DFT results

| crystal | space group | functional | result |
|---|---|---|---|
| HfZrPt4Al2 | P-6m2, no. 187 | DFT-r2SCAN | elastic constant (C11) 307 GPa; elastic constant (C12) 158 GPa; elastic constant (C13) 126 GPa; elastic constant (C33) 329 GPa; elastic constant (C44) 66.4 GPa |
| AuGeTe | Pca21 | DFT-r2SCAN | elastic constant (C11) 125 GPa; elastic constant (C12) 59.6 GPa; elastic constant (C13) 52.5 GPa; elastic constant (C22) 106 GPa; elastic constant (C23) 55.5 GPa; elastic constant (C33) 122 GPa |
| K4GeO3(NH2)2 | P21/c, no. 14 | DFT-r2SCAN | elastic constant (C44) 9.3 GPa; elastic constant (C55) 18.8 GPa; elastic constant (C66) 11.2 GPa; elastic constant (C15) 1.3 GPa; elastic constant (C25) 0.0 GPa; elastic constant (C35) -1.1 GPa |
| ZnGa3ON3 | P1, no. 1 | DFT-r2SCAN | elastic constant (C44) 75.7 GPa; elastic constant (C55) 75.6 GPa; elastic constant (C66) 88.8 GPa; elastic constant (C14) -0.2 GPa; elastic constant (C15) 0.1 GPa; elastic constant (C16) 0.1 GPa |